compound & symmetry & system & theory & remark & density of states within about 0.4 eV of the Fermi energy [states/eV per atom] \\
\hline
SrZnSb$_{2}$ & No. 129 & - & DFT-HSE06 & doubtful & 0.107 \\
Sc$_{2}$W$_{2}$C$_{3}$ & No. 2 & - & DFT-r2SCAN & - & 0.329 \\
Sr4Sn2Bi5 & P2/m & - & DFT-HSE06 & - & 0.395 \\
Pd$_{2}$Te$_{3}$ & No. 166 & neutral Pd$_{\mathrm{Te}}$ (3-fold site), supercell of 35 atoms & mBEEF & - & 0.529 \\